First-principles data

1. monoclinic Y3FeAg (space group P2_1/m): r2SCAN bare plasma frequency ω_pl 1.40 eV, root-mean-square Fermi velocity 1.77 ×10⁵ m/s, λ × ρ_0 49.2 ×10⁻¹⁶ Ω m², lowest plasma frequency ω_p 0.96 eV, plasma frequency along the direction where it is highest 1.93 eV, resistivity × MFP along the best axis 29.8 ×10⁻¹⁶ Ω m²